Calculated properties

r2SCAN meta-GGA predicts that Cu₇Ge (copper germanide) (space group Fm3̄m, no. 225) has a negative of the reaction energy (−ΔEr) with solid S of 0.88 eV per S atom and a first-step mass gain due to S uptake of 24.8 %.
r2SCAN meta-GGA predicts that cubic Laves phase ZrMo₂ has a negative of the reaction energy (−ΔEr) with solid S of 3.33 eV per S atom and a first-step mass gain due to S uptake of 11.3 %.
r2SCAN meta-GGA predicts that FeNi₇ intermetallic (space group Fm3̄m, no. 225) (remark: the crystal is unstable) has a negative of the reaction energy (−ΔEr) with solid S of 1.12 eV per S atom.